{"compound": "Pd4Mg3Al", "space_group": "I4/mmm", "method": "HSE06", "volume [Å³ per atom]": 15}